Calculated properties

With DFT-r2SCAN, we obtain for silver on the magnesium site (site 4 of 7) in SnYMg14 in Amm2 (1 in 42) an a-axis length of 10.35 Å, a b of 6.275 Å, a cell parameter along the c axis of 11.36 Å, an average distance from the dopant site to its 12 nearest neighbors of 3.135 Å and a volume change per atom of -0.965 %.
Calculations on RhPS in P213 with AM05 yield an optical transition energy (median) of 3.348 eV.
With DFT-r2SCAN, we obtain for antimony on the phosphorus site in Be2PN3 in Cmc21 (1 in 6) an a-axis length of 8.559 Å, a b of 4.928 Å, a cell parameter along the c axis of 4.633 Å, an average distance from the dopant site to its 4 nearest neighbors of 1.931 Å and a volume change per atom of 4.263 %.
Calculations on the (100) surface of SrMnSb2 in P4/nmm (8.7 Å film) with DFT-PBEsol (remark: not the ground state) yield a specific surface energy of 0.6 J/m2.
With DFT-PBEsol, we obtain for Bi2CdS4 in C2/m a mean atomic volume of 24 Å3/atom.
With DFT (LDA), we obtain for CaAu4Ag2 in I4/mmm a near-Fermi-level density of states (DOS, window half-width ≈ 0.2 eV) of 0.322 states/eV per atom.
With DFT-HSE06, we obtain for Sb substituting for Sn (site 1 of 2) in SnSiGe2 in Pmc21 (1 in 8) a calculated largest gap near EF of 0.200 eV and a calculated occupied-unoccupied gap of 0.000 eV.
Calculations on a free-standing 2D crystal of Bi2S2Te in R-3m (2 layers) with r²SCAN+rVV10 yield an ionization energy of 6.4 eV.